LiSb3O4Cl2 in Amm2 (+3% biaxial strain in the (100) plane) was studied in MACE-MPA-0 (machine-learned potential), where its volume per atom equals 18 A^3/atom.
Within PBEsol, BeZnCd2SeTe3 in Amm2, #38 is found to have a volume per atom of 28 A^3/atom.